Computed values

hexagonal ScTi3In3 (P6_3/m, #176) / r2SCAN+D3(BJ)-ATM / density of states within about 0.4 eV of the Fermi energy: 0.931 states/eV per atom
LaScTiIr2 (I-4m2) / HSE06 / density of states within about 0.4 eV of the Fermi energy: 0.729 states/eV per atom
1T-VSe2 (P-3m1, #164) / OFR2 / density of states within about 0.4 eV of the Fermi energy: 0.688 states/eV per atom / spin polarization near the Fermi level: 68.01 % / largest local magnetic moment (spin contribution): 1.221 μ_B
trigonal HfNb2Mo3N6 (P312, #149) / LAK / density of states within about 0.4 eV of the Fermi energy: 0.366 states/eV per atom
cubic MnNi3Te4 (P-43m, #215) / MS1 (remark: not the ground state) / density of states within about 0.4 eV of the Fermi energy: 0.743 states/eV per atom / spin polarization near the Fermi level: 9.36 % / largest local magnetic moment (spin contribution): 3.449 μ_B
cubic Lu2FeS4 (Fd-3m, #227) / WC / density of states within about 0.4 eV of the Fermi energy: 0.477 states/eV per atom / spin polarization near the Fermi level: -97.91 % / largest local magnetic moment (spin contribution): 3.300 μ_B
orthorhombic BaZn2Al5 (Immm, #71) / WC / density of states within about 0.4 eV of the Fermi energy: 0.310 states/eV per atom
Ti2MoGe2Si4 (C222) / r2SCAN / density of states within about 0.4 eV of the Fermi energy: 0.304 states/eV per atom
monoclinic HfTiNbSi6 (Cm, #8), neutral silicon monovacancy (V_{Si}) (next to 1 Nb, 5 Si and 4 Ti), supercell of 36 atoms / r2SCAN / density of states within about 0.4 eV of the Fermi energy: 0.522 states/eV per atom
Sr2Rh5Ge4 (Fmmm) / r2SCAN / density of states within about 0.4 eV of the Fermi energy: 0.378 states/eV per atom
B2 VRu, substitutional cobalt on the vanadium site (Co_{V}), 1 out of 16 / PBEsol / density of states within about 0.4 eV of the Fermi energy: 1.314 states/eV per atom / spin polarization near the Fermi level: -7.74 % / total spin moment per cell: 0.296 μ_B / largest local magnetic moment (spin contribution): 1.145 μ_B
Y2Cu2Te (P-6m2), Mn substituting for Cu (site 2 of 2), 5.56% Mn / HISS / density of states within about 0.4 eV of the Fermi energy: 0.444 states/eV per atom / spin polarization near the Fermi level: -13.47 % / largest local magnetic moment (spin contribution): 4.439 μ_B
orthorhombic Zr2Ir3PtSi4 (C222, #21) / optB88-vdW / density of states within about 0.4 eV of the Fermi energy: 0.389 states/eV per atom
Fe7Ni (R-3m), neutral Fe vacancy (site 3 of 4), 32-atom cell / WC / density of states within about 0.4 eV of the Fermi energy: 0.907 states/eV per atom / spin polarization near the Fermi level: -33.05 % / total spin moment per cell: 72.87 μ_B / largest local magnetic moment (spin contribution): 2.716 μ_B
tetragonal Hf2Ge (I4/mcm, #140), substitutional bismuth on the germanium site (Bi_{Ge}), 1 out of 8 / rev-vdW-DF2 / density of states within about 0.4 eV of the Fermi energy: 0.415 states/eV per atom
Ta3Si5C8 (Pm), Ga substituting for Si (site 4 of 5), 1 in 10 / r2SCAN / density of states within about 0.4 eV of the Fermi energy: 0.345 states/eV per atom
trigonal Zr2Ti3NbN6 (P3m1, #156), neutral niobium on the titanium site (Nb_{Ti}) (site 3 of 3), supercell of 48 atoms / r2SCAN+D3(BJ)-ATM (remark: doubtful: the cells may differ in a second way, such as a distortion that only some of them made, so their differences needn't come from the stated change) / density of states within about 0.4 eV of the Fermi energy: 0.372 states/eV per atom
orthorhombic Ge5Si2C (Cmm2, #35), neutral germanium monovacancy (V_{Ge}) (site 3 of 3), supercell of 32 atoms / r2SCAN+SOC / density of states within about 0.4 eV of the Fermi energy: 0.224 states/eV per atom
hexagonal CoPd (P-6m2, #187), substitutional nickel on the palladium site (Ni_{Pd}) (site 1 of 2), 6.25% Ni-doped / PBEsol / density of states within about 0.4 eV of the Fermi energy: 1.087 states/eV per atom / spin polarization near the Fermi level: -60.86 % / total spin moment per cell: 34.06 μ_B / largest local magnetic moment (spin contribution): 1.987 μ_B
monoclinic ScCoTiSi2 (C2/m, #12), neutral scandium on the titanium site (Sc_{Ti}), supercell of 30 atoms / HSE06 / density of states within about 0.4 eV of the Fermi energy: 0.363 states/eV per atom
trigonal Ta3W2Mo2P7 (P3m1, #156), substitutional titanium on the tungsten site (Ti_{W}) (site 1 of 2), 1 out of 6 / r2SCAN+rVV10 / density of states within about 0.4 eV of the Fermi energy: 0.349 states/eV per atom
Ir2Si (Pnma), Sn substituting for Si, 1 in 8 / r2SCAN+SOC / density of states within about 0.4 eV of the Fermi energy: 0.477 states/eV per atom
rhombohedral MnIn2SnO6 (R-3, #148), neutral copper interstitial (Cu_{i}), supercell of 30 atoms / r2SCAN (remark: not the ground state) / density of states within about 0.4 eV of the Fermi energy: 0.050 states/eV per atom / spin polarization near the Fermi level: -8.55 % / total spin moment per cell: 14.99 μ_B / largest local magnetic moment (spin contribution): 4.408 μ_B
TiV2Se6, neutral Se vacancy (next to 2 Ti and 1 V) in a sheet, 27-atom cell / r2SCAN / density of states within about 0.4 eV of the Fermi energy: 0.303 states/eV per atom / spin polarization near the Fermi level: 74.15 % / total spin moment per cell: 8 μ_B / largest local magnetic moment (spin contribution): 1.551 μ_B